First-principles data

diamond-cubic Ge [Fd-3m] by DFT (PBEsol) (remark: without LO-TO splitting) -> maximum zone-center phonon frequency (no LO-TO splitting) 286 cm-1; vs expt.: highest zone-centre phonon = 300.7 cm⁻¹ (diamond, single crystal, 298 K, Raman scattering)
InY₂N₃ [P3̄m1, trigonal], at 5 GPa by PBE+D3(BJ)-ATM -> cell volume per atom 13.5 A^3/atom
scandium tantalate [P4̄m2, tetragonal] by GW (G0W0 from PBE) -> computed bandgap 3.81 eV
SiPb [I4̄m2, tetragonal] by DFT (PBEsol) -> computed bandgap 0.00 eV
FeCr₂CSn [P4/mmm, tetragonal] by DFT (PBE) -> density of electronic states g(E) within roughly 0.2 eV on either side of the Fermi level 0.843 states/eV per atom, degree of spin polarisation around EF -38.41 %, largest atomic spin magnetic moment 1.366 Bohr magnetons
β-gallium(II) selenide [P6₃/mmc, hexagonal], +0.8% biaxial strain in the (0001) plane by PBE+D3(BJ) -> softest optical mode frequency at q = 0 (negative if unstable) 19.36 cm-1
Cs2CrS2 [Ibam] by DFT (PBEsol) -> density of electronic states g(E) within roughly 0.2 eV on either side of the Fermi level 0.518 states/eV per atom, degree of spin polarisation around EF 100 %, largest atomic spin magnetic moment 3.409 Bohr magnetons
VMo3Ge4Si4 [Imm2], +1.2% biaxial strain in the (001) plane by SevenNet-0 (machine-learned potential) -> strain energy per atom 3.511 meV per atom, direction-averaged in-plane stress σip (positive for tension) 3.247 GPa